DFT results

When an ordered monolayer of the phosphonic acid C18H39O3P (R-PO(OH)2 → RPO3H* + H*, R = octadecyl, H* on a surface anion) on uncoated GaN(10-10) substrate is calculated with BEEF-vdW on rev-vdW-DF2 geometries (remark: this kind of calculation missed its lab check; at one density or more, protons moved, so the layer isn't quite the equation's product), the packing density with the lowest energy per molecule (out of 2.43, 3.04 and 4.06) is 2.43 molecules/nm².

When an ordered monolayer of the carboxylic acid C19H38O2 (R-COOH → RCOO* + ½ H2, R = octadecyl) on bare Ta(110) is calculated with r2SCAN+rVV10 on rev-vdW-DF2 geometries (remark: this kind of calculation missed its lab check; at one density or more, a carboxylate has bent over, and binds through its carbon too), the packing density with the lowest energy per molecule (out of 3.72, 4.35 and 5.21) is 3.72 molecules/nm².

When an ordered monolayer of the amine C4H11N (R-NH2 → RNH2*, R = butyl) on bare rutile TiO2(110) is calculated with rev-vdW-DF2 (remark: this kind of calculation missed its lab check; sensitive to the slab's thickness; at one density or more, not every molecule is bonded to the surface), the packing density with the lowest energy per molecule (out of 2.61, 3.49 and 5.23) is 2.61 molecules/nm².

When an ordered monolayer of the alcohol C8H18O (R-OH → RO* + H*, R = octyl, H* on a surface anion) on clean β-Ga2O3 (010) surface is calculated with rev-vdW-DF2 (remark: this kind of calculation missed its lab check; at one density or more, includes a rearrangement of the surface), the packing density with the lowest energy per molecule (out of 1.46, 2.91 and 4.37) is 1.46 molecules/nm².

We ran r2SCAN+rVV10 on rev-vdW-DF2 geometries on an ordered monolayer of the amine C4H11N (R-NH2 → RNH2*, R = butyl) on bare (1-102) surface of α-Al2O3 (remark: this kind of calculation missed its lab check) and found that its packing density with the lowest energy per molecule (out of 2.74 and 4.11) is 2.74 molecules/nm².

When an ordered monolayer of the sulfonic acid C4H10O3S (R-SO3H → RSO3* + ½ H2, R = butyl) on clean Ag(111) is calculated with r2SCAN+rVV10 on rev-vdW-DF2 geometries (remark: this kind of calculation missed its lab check), the packing density with the lowest energy per molecule (out of 3.47, 3.97 and 4.63) is 3.97 molecules/nm².

We ran optB88-vdW on rev-vdW-DF2 geometries on an ordered monolayer of the carboxylic acid C7H5F9O2 (R-COOH → RCOO* + H*, R = 1H,1H,2H,2H-perfluorohexyl, H* on a surface anion) on uncoated AlN(10-10) substrate (remark: this kind of calculation missed its lab check) and found that its packing density with the lowest energy per molecule (out of 2.16, 2.59 and 3.24) is 2.16 molecules/nm².

We ran r2SCAN+rVV10 on rev-vdW-DF2 geometries on an ordered monolayer of the carboxylic acid C12H22O2 (R-COOH → RCOO* + ½ H2, R = undec-10-enyl) on clean Co(0001) (remark: this kind of calculation missed its lab check) and found that its packing density with the lowest energy per molecule (out of 3.81, 4.76 and 5.44) is 4.76 molecules/nm².

We ran optB88-vdW on rev-vdW-DF2 geometries on an ordered monolayer of the amine C8H19N (R-NH2 → RNH2*, R = octyl) on clean Au(111) (remark: this kind of calculation missed its lab check; without the herringbone reconstruction; at one density or more, not every molecule is bonded to the surface) and found that its packing density with the lowest energy per molecule (out of 3.92, 4.58 and 5.49) is 5.49 molecules/nm².

When an ordered monolayer of the thiol C11H25NS (R-SH → RS* + ½ H2, R = 11-aminoundecyl) on bare Pt(111) is calculated with r2SCAN+rVV10 on rev-vdW-DF2 geometries (remark: this kind of calculation missed its lab check), the packing density with the lowest energy per molecule (out of 3.75, 4.28 and 5) is 3.75 molecules/nm².

When an ordered monolayer of the amine C4H11N (R-NH2 → RNH2*, R = butyl) on clean Ni(111) is calculated with optB88-vdW on rev-vdW-DF2 geometries (remark: this kind of calculation missed its lab check), the packing density with the lowest energy per molecule (out of 3.85, 4.81 and 5.5) is 4.81 molecules/nm².

When an ordered monolayer of the phosphonic acid C6H6F9O3P (R-PO(OH)2 → RPO3H* + ½ H2, R = 1H,1H,2H,2H-perfluorohexyl) on clean Al(111) is calculated with BEEF-vdW on rev-vdW-DF2 geometries (remark: this kind of calculation missed its lab check), the packing density with the lowest energy per molecule (out of 2.42, 2.9 and 3.63) is 3.63 molecules/nm².

We ran rev-vdW-DF2 on an ordered monolayer of the phosphonic acid C6H2F5O3P (R-PO(OH)2 → RPO3H* + H*, R = pentafluorophenyl, H* on a surface anion) on bare monoclinic ZrO2(-111) (remark: this kind of calculation missed its lab check; at one density or more, protons moved, so the layer isn't quite the equation's product) and found that its packing density with the lowest energy per molecule (out of 2.25 and 3.38) is 2.25 molecules/nm².